Simulation summary

With PBE0-D3(BJ)//ωB97X-D3(BJ), we obtain for the gas-phase dissociative ionization e⁻ + Zr(OMe)4(SMe2) → Zr(OMe)4 + Me2S⁺ + 2 e⁻ (remark: not checked against measurements) a thermodynamic threshold energy at 0 K of 8.82 eV.

Calculations on the gas-phase dissociative ionization e⁻ + Sc(NMe2)2(OH) → Sc(NMe2)2⁺ + OH + 2 e⁻ with r2SCAN-D4//ωB97X-D3(BJ) (remark: not checked against measurements) yield a thermodynamic threshold energy at 0 K of 10.62 eV.

Calculations on the gas-phase dissociative electron attachment e⁻ + PdCp2 → PdCp + Cp⁻ with ωB97M-V//ωB97X-D3(BJ) (remark: not checked against measurements; a ground state's spin is unsure; a structure keeps a stray imaginary mode) yield a thermodynamic threshold energy at 0 K of 0.53 eV.

With ωB97M-V//ωB97X-D3(BJ), we obtain for the gas-phase ion-pair formation e⁻ + Co(MeCp)(C4H6) → Co(C4H6)⁺ + MeCp⁻ + e⁻ (ligand: butadiene) (remark: not checked against measurements) a thermodynamic threshold energy at 0 K of 8.36 eV.